Simulation summary

(11-20) ordered Cs0.5Na0.5CdSb surface (P-3m1), 4.8 Å thick film
functional: r2SCAN+D3(BJ)-ATM
theoretical VBM–CBM gap: 1.14 eV